Computed values

When Si: the Si(001) surface with 3 Ge and 2 H added, and 1 Si removed, structure e21c48 is calculated with PBEsol, the energy relative to the initial configuration is 0.11 eV.